C15 ScAl2
functional: r²SCAN
Q_LSP (−ε′/ε″) at 250 nm: 0.56
R at 250 nm: 56 %
daylight transmittance at a film thickness of 10 nm: 16 %
variation of reflectance R with polarisation at 250 nm: 0 points